First-principles data

- monoclinic AgCrHfS4 (P2/m): DFT (r2SCAN) splitting between the top valence band and the next same-spin band 0.00 eV
- monoclinic Ba2YFeO5 (P21/c): r²SCAN+U splitting between the top valence band and the next same-spin band 0.00 eV
- orthorhombic NaYb2F7 (Cmm2): DFT (r2SCAN) splitting between the top valence band and the next same-spin band 0.01 eV
- orthorhombic Ba3NbF10 (Cmcm): DFT (r2SCAN) splitting between the top valence band and the next same-spin band 0.00 eV
- SrGaIrO5 (C2/c): DFT (r2SCAN) splitting between the top valence band and the next same-spin band 0.00 eV
- monoclinic GdO(OH) (P21/m): DFT (r2SCAN) splitting between the top valence band and the next same-spin band 0.29 eV
- trigonal CsNaTcCl6 (P-31c): r²SCAN+rVV10 splitting between the top valence band and the next same-spin band 0.00 eV
- monoclinic K2PbVCl8 (P2/m): r²SCAN+U+rVV10 splitting between the top valence band and the next same-spin band 0.08 eV
- monoclinic CsFeP2O7 (P21/c): r²SCAN+U splitting between the top valence band and the next same-spin band 0.00 eV
- tetragonal LaGdO2Cl2 (P4mm): DFT (r2SCAN) splitting between the top valence band and the next same-spin band 0.00 eV
- tetragonal FrGdSe4 (P4/nbm): r²SCAN+rVV10 splitting between the top valence band and the next same-spin band 0.63 eV
- hexagonal La3NpO6Cl3 (P63/m): DFT (r2SCAN) splitting between the top valence band and the next same-spin band 0.80 eV
- orthorhombic Cd3MnTe4 (Pmm2): r²SCAN+rVV10 splitting between the top valence band and the next same-spin band 0.00 eV
- monoclinic Li3RuO4 (P2/c): DFT (r2SCAN) splitting between the top valence band and the next same-spin band 0.00 eV
- rhombohedral PmMo3(BO3)4 (R32): r²SCAN+U splitting between the top valence band and the next same-spin band 0.00 eV
- orthorhombic BiFe(SeO3)3 (P212121): r²SCAN+U splitting between the top valence band and the next same-spin band 0.00 eV